Simulation summary

With r2SCAN-D4//ωB97X-D3(BJ), we obtain for the gas-phase reaction HfCl4 + Si(NH2)4 → Hf(NH2)Cl3 + SiCl(NH2)3 (second reactant: a molecular model of an amino group; surface modeled: silicon nitride) (remark: not checked against measurements; the saddle lies below the separated products; another of the model's groups binds in the highest saddle, which may lie too low) an activation enthalpy at 298 K (from separated reactants, singlet path) of -19.4 kJ/mol.
With TASK, we obtain for interstitial H near the interface of Hf0.5Zr0.5O2/SiO2 on Si(001) (0.3 Å into the amorphous SiO2 from interface 4, the lower (001) face of Si against SiO2, bonded to 1 O at charge +1, bonded to 1 Si at charge -1) (remark: one site in one model; one charge is only metastable; its depth differs with its charge; the same calculation in HSE06 missed its lab check) a transition level above valence band of Si (0/-1) of -0.37 eV.
Calculations on ligand substitution in aqueous medium according to [Ag(H2O)5]⁺ + C2H4NO2⁻ → [Ag(C2H4NO2)(H2O)3] + 2 H2O (ligand, in any protonation state: glycinate) with ωB97M-V/SMD//B3LYP-D4 with no outer waters (remark: this method missed its lab check; the method's mean absolute error on like measurements is 8.1 log units; a structure keeps a stray imaginary mode) yield a log10 of the binding constant at 25 °C of 7.0 and a standard Gibbs energy of reaction at 25 °C of -40.1 kJ/mol.
With r2SCAN on HSE06 geometries, we obtain for an oxygen–titanium divacancy (VO–VTi) in rutile TiO2 (P4_2/mnm) (charge -1, spin 1/2, about C1 symmetry, nucleus: Ti with 6 O at 1.75 to 2.14 Å, 1.98 Å from the atom with the most spin) (remark: this charge is never the stable one) a quadrupole coupling eQVzz/h of ⁴⁷Ti of 24.2 MHz and a net spin on the atom (in its Voronoi cell) of -0.029 electrons.
Calculations on SiGe (F-43m) with Ga replacing 3.7% of the Si atoms (8.7×10²⁰ cm⁻³) (ordered alloy, neutral dopants in a periodic supercell, undoped r2SCAN lattice parameters, without SOC) with LAK on r2SCAN geometries (remark: the same calculation in HSE06 missed its lab check) yield a calculated change in the band gap (undoped host with as many holes in jellium) of 0.018 eV, an optical effective mass (undoped host with as many holes in jellium) of 0.343 m_e and a unscreened plasma energy (undoped host with as many holes in jellium) of 1.87 eV.
Calculations on the reaction [C6H5N]H* + Ru(EtCp)2 → [C6H5N]Ru(EtCp)* + EtCpH (Ru(EtCp)2 = bis(ethylcyclopentadienyl)ruthenium) at a full inhibitor layer of aniline (bound by aniline + OH* → C6H6N* + H2O; 3.9 per nm²), less one molecule per cell, on amorphous Ta2O5 with 4.7 OH per nm² (1.27 nm² cell, gas at 10 Pa) with transition-state theory on optB88-vdW//r2SCAN+rVV10 (remark: not checked against measurements; crowded by its periodic images; one patch of a glass that a learned potential made; the slab has a lower form; with estimated vibrations) yield a log10 of the rate constant of the reaction from the adsorbed state in s⁻¹ (250 °C) of -12.7.
Calculations on one Ne atom in amorphous-phase SiO2 with rev-vdW-DF2 on r2SCAN+rVV10 geometries (remark: not checked against measurements; a learned potential made the glass) yield a solution energy at the lowest site (from the free gas, negative if bound, median over 5 cells) of -0.10 eV.
Calculations on (Be, O)-codoped zb-AlN (Be on 8.33% of cation sites, O on 8.33% of anion sites) (zero pressure, one Al44Be4N44O4 SQS) with HSE06 on r2SCAN+rVV10 geometries (remark: this method missed its lab check) yield a calculated band gap (counting any defect levels) of 4.41 eV.
Calculations on NH2 on NH-precovered Mo(110) (7.1 NH/nm²) (A = 1.12 nm²) with rev-vdW-DF2 (remark: this method missed its lab check on clean surfaces; the layer has a lower arrangement that the search missed; the search may have missed a lower arrangement of the layer) yield a formation energy (against NH3(g) and H2(g)) of -1.02 eV and a change in adsorption energy from the clean surface (positive if weaker) of 0.22 eV.
Calculations on one H2 molecule in OSG network (SiCOH) of composition Si30C10O55H30 with a third as many CH3 groups as silicon atoms (at the saddle point for passage through one cell's bottleneck, whose centre lies 2.27 Å from the closest atom of the undistorted glass network, closest approach 2.19 Å between H and H) with r2SCAN+rVV10 (remark: the glass is a bond-switching model; the gas only turns or shifts at the saddle; the top is approximate, as no saddle converged) yield a Bader charge of the molecule of -0.01 e, a bond length in the molecule of 0.741 Å, a largest displacement of an atom of the glass of 0.27 Å and a strain energy of the glass of 0.02 eV.
With optB88-vdW//r2SCAN+rVV10, we obtain for the reaction [C6H6N]* + WCl5 → Cl* + [C6H6N]WCl4 at a full inhibitor layer of aniline (bound by aniline → C6H6N* + ½ H2; 4.5 per nm²) on bare TiN(100) (1.78 nm² cell) (remark: not checked against measurements; in the adsorbed product the ligand only bridges to the surface) a reaction energy (from the separated reactants to the adsorbed products) of -1.71 eV.
Calculations on the aqueous cleavage of the Si-N bond of Si(NH2)3-NHSiH3 (a cluster model of silicon nitride) by H2PO4⁻ (3 further explicit waters, etchant at 1 mol/L, associative path) with PBE0-D3(BJ)/SMD//B3LYP-D4 (remark: this method missed its lab check; probably overstates the barrier, as another protonated group would leave first; ωB97M-V's Si-N barriers are far below those from measured etch rates) yield a Gibbs energy barrier at 25 °C (largest rise from the reactants or any minimum reached first, even off the path) of 48.0 kJ/mol and a log10 of the Eyring rate per bond in s⁻¹ (25 °C, 1 mol/L of etchant) of 4.4.
Calculations on the gas-phase reaction SiCl3CH2CHCH2 → CH2CHCH2 + SiCl3 with a collision-limit estimate on r2SCAN-D4//PBE0-D3(BJ) with Lindemann falloff (remark: not checked against measurements) yield a log10 of an upper bound on the rate constant in s⁻¹ (300 °C, in 100 Pa of N2) of -6.8.
Calculations on a single Ru adatom at an A step (with a square microfacet) of Cu(111) with transition-state theory on RPBE with r2SCAN+rVV10's prefactor (remark: the same calculation in r2SCAN+rVV10 missed its lab check on barriers; the adatom is metastable, as it's lower once it enters or rearranges the surface) yield a rate per path of hopping along the step's foot (25 °C) of 640000 s⁻¹, a rate per path of hopping along the step's foot (100 °C) of 1.4e+07 s⁻¹, a rate per path of hopping along the step's foot (250 °C) of 5e+08 s⁻¹ and a rate per path of hopping along the step's foot (400 °C) of 3.5e+09 s⁻¹.
With transition-state theory on optB88-vdW//r2SCAN+rVV10, we obtain for the reaction [C2H3O2]* + Ru(tmm)(CO)3 → [C2H3O2]Ru(tmm)(CO)2* + CO (Ru(tmm)(CO)3 = tricarbonyl(trimethylenemethane)ruthenium) at a full inhibitor layer of acetic acid (bound by AcOH + OH* → C2H3O2* + H2O; 5.7 per nm²), less one molecule per cell, on wurtzite CoO(0001) with 5.7 bridging OH per nm² (a model of cobalt's native oxide) (1.40 nm² cell, gas at 10 Pa) (remark: not checked against measurements; an unconfirmed saddle; this method nearly closes the oxide's gap; with estimated vibrations) a log10 of the rate constant of the reaction from the adsorbed state in s⁻¹ (250 °C) of -14.4.
Calculations on the conversion of surface-bound O2 to 2 O adatoms on the Ru(0001) facet with an EtCp surface density of 1.9 per nm² (A = 1.59 nm²) with RPBE//rev-vdW-DF2 (remark: any barrier to entering the layer is left out; no saddle, as the path falls straight to the products) yield an energy of the proposed path's top relative to the gas-phase reactant of -1.22 eV.
With ωB97X-D3(BJ), we obtain for gaseous BF2I⁺ (doublet, cation of: difluoroiodoborane) a Hirshfeld charge on the B atom of 0.43 e, a Hirshfeld charge on each F atom of -0.06 e, a Hirshfeld charge on the I atom of 0.69 e, a Hirshfeld spin population on the B atom of 0.02, a Hirshfeld spin population on each F atom of 0.01 and a Hirshfeld spin population on the I atom of 0.97.
With HSE06 hybrid DFT, we obtain for As on the Si site (AsSi) in zincblende Ge0.5Si0.5 (remark: a less sure level; this method missed its lab check) a transition level above valence band (+1/0) of 1.09 eV and a transition level below conduction band (+1/0) of 0.00 eV.
Calculations on an In atom (bonded to 5 O at 2.11 to 2.21 Å) in InGaZnO4 with an amorphous structure (non-defective cell, melt-quench realization 2) with HSE06 on r2SCAN geometries (remark: such values missed their lab check, which had only other elements; a learned potential made the glass) yield a quadrupole coupling C_Q of ¹¹⁵In of 281 MHz.
Calculations on Al on the Ta site (AlTa) in ferroelectric LiTaO3 (R3c) with G₀W₀@r2SCAN + r2SCAN relaxation energies (remark: a charge may not be stable; the host's gap is unsure; the carriers probably lie mostly on the host's atoms; not converged with the cell's size; not checked against measurements) yield a transition level above valence band (+2/+1) of 1.58 eV.
Calculations on t-phase ZrO2 (space group P42/nmc) with 6.25 cation% Ti (on a (111) polar-phase template at +2% epitaxial strain, in its own energetically favored orientation, one Zr30Ti2O64 quasirandom configuration) with r2SCAN meta-GGA (remark: the same calculation in r2SCAN+rVV10 missed its lab check) yield an energy relative to the polar Pca21 film of 5.2 meV per formula unit.
With r2SCAN on HSE06 geometries, we obtain for a Si–vacancy defect pair (SiGa–VGa) in beta-Ga2O3 (C2/m) (charge -1, spin 1/2, on the Ga site with 4 O at a mean 1.84 Å and the Ga site with 4 O at a mean 1.84 Å, about Cs symmetry, nucleus: Si with 6 O at 1.74 to 1.86 Å, part of the defect, 3.82 Å from the atom with the most spin) (remark: this charge is never the stable one; the isotropic part lacks core polarization) an isotropic ²⁹Si hyperfine coupling a of 2.36 MHz and an axial ²⁹Si hyperfine coupling b (A∥ = a + 2b) of -0.28 MHz.
With PBEsol ΔSCF on r2SCAN+rVV10 geometries, we obtain for a Hf atom (in Cl2H2HfN; bonded to N and 2 Cl, and to 4 N of the surface) of the adsorbed product of the step N-HfCl3* + NH3 → N-HfCl2(NH2)* + HCl (earlier: HfCl4 binds at N-H and loses Cl as HCl) on β-Si3N4(0001) with 6.0 NH2 and 6.0 NH per nm² (coverage 0.67 per nm²) (remark: its lab check passed, but had no case like this; its calibration, in a metal, may not carry over; the product may have lower forms; less sure for a transition metal in a compound) a core-level Hf 4f7/2 binding energy (from the vacuum level of the adsorbate-free surface, calibrated to one measured line) of 19.53 eV.
With r2SCAN on HSE06 geometries, we obtain for Ga on the Si site (GaSi) in 4H-SiC (P6_3mc) (4H polytype, charge 0, spin 1/2, on the hexagonal site of Si, about C1 symmetry, nucleus: C with 3 Si at 1.85 to 1.87 Å and 1 Ga at 2.06 Å, with the most spin) (remark: in a test radical the isotropic part was over 25% off the all-electron value) an isotropic ¹³C hyperfine coupling a of 20.9 MHz and an axial ¹³C hyperfine coupling b (A∥ = a + 2b) of 15.2 MHz.